Compound  Symmetry  Case  Theory  Remark  Result
InGaS2  Cm  sheet, 2 layers  HSE06+D3  -  calculated band gap 2.66 eV
La2Rh3Al  R-3m  neutral H interstitial, 24-atom cell  r2SCAN  -  density of states N(E) averaged over approximately EF ± 0.4 eV 0.414 states/eV per atom
VCr4Al  P4/mmm  -  SevenNet-l3i5 (machine-learned potential)  -  single-crystal elastic constant C44 48.75 GPa; Poisson's ratio (Voigt–Reuss–Hill average) 0.386; vL (polycrystal) 6.280 km/s; transverse acoustic velocity vT in polycrystalline form 2.710 km/s; Debye temperature from elastic constants 392.1 K
Cs3KNa2P3H3  R3  -  HSE06  -  calculated band gap 1.76 eV
ordered Sn0.5Si0.5O2  Cmmm  S_O (3-fold site), 1 in 16  LDA  doubtful: it includes the strain energy of another functional's geometry  substitution energy E_sub 4.61 eV
La8Ge5As  I-4  neutral Ge vacancy (site 1 of 2), 28-atom cell, from the pure elements  PBEsol  -  formation energy 2.55 eV
ordered In0.75Ga0.25Se  -  nanosheet  vdW-DF-cx  doubtful  electron affinity χ 4.59 eV
C1 Mo1 W1  P-3m1  -  r2SCAN  -  density of states N(E) averaged over approximately EF ± 0.4 eV 0.472 states/eV per atom
Mo3Te4  R-3  Br substituting for Te (3-fold site), 1 in 16  MS-PBEl  doubtful: it includes the strain energy of another functional's geometry  substitution energy E_sub -0.39 eV
VSn  P6/mmm  (10-11) surface, 7.6 Å film  SCAN+rVV10  doubtful: it includes the strain energy of another functional's geometry  specific surface energy 2.00 J/m²
N1 Si1 Zr3  Cmcm  (100) face, 3.4 Å film  r²SCAN+SOC  -  specific surface energy 1.96 J/m²
As1 Cu3 S4  P-43m  vanadium-on-Cu substitution, 1 in 12  r2SCAN  -  lattice constant a 5.306 Å; average distance from the dopant site to its 4 nearest neighbors 2.179 Å; relative change in mean atomic volume 2.683 %
Ni3In  Pm-3m  Ga substituting for In, 1 in 8  vdW-DF2  -  density of states N(E) averaged over approximately EF ± 0.4 eV 1.106 states/eV per atom; spin polarisation in the vicinity of the Fermi level -22.59 %; net spin magnetisation per cell 4.515 μ_B; maximum site-projected spin moment 0.215 μ_B
Pb6 S4 Se1 Te1  Cm  V_S^{0} (site 2 of 4), 36-atom cell  TASK  -  calculated maximum gap around the Fermi energy 1.289 eV; calculated highest occupied to lowest unoccupied eigenvalue gap 1.289 eV
Co7 Ge6 Hf4  Im-3m  Ir_Co (6-fold site), 1 in 14  LDA  -  density of states N(E) averaged over approximately EF ± 0.4 eV 0.499 states/eV per atom
S1 Se1 Sn1  C2/c  nanosheet, 1 layer  HSE06+D3  -  electron affinity χ 4.95 eV
AgGaOS  P21/c  (001) surface, 11.6 Å film  PBEsol  -  electron affinity χ 4.58 eV
Ag1 Cu6  R-3  -  PET-MAD-S 1.6 (machine-learned potential)  without LO-TO splitting  highest optical phonon frequency at Γ 218 cm-1
Se4 Ta3 Te2  Cm  -  r²SCAN+D3(BJ)  -  calculated band gap 0.00 eV
Co1 Cu1 Ni1  P4mm  (110) face, 6.9 Å film  PBEsol  -  specific surface energy 2.46 J/m²
Sr2AgBi  Fm-3m  -  PBEsol  -  volume per atom 31.0 Å³/atom
Ge1 Si5  P21/m  (001) face, 9.5 Å film, hydrogen-capped  PBEsol  -  electron affinity χ 3.77 eV
Au1 Cu5 La2  Amm2  -  PET-OMat-S (machine-learned potential)  -  transverse acoustic velocity vT in polycrystalline form 1.625 km/s; Debye temperature from elastic constants 201.9 K
As3 In6 P1 Sb2  P-4m2  Pb_In (next to 4 As), 1 in 12  HSE06  -  calculated highest occupied to lowest unoccupied eigenvalue gap 0.000 eV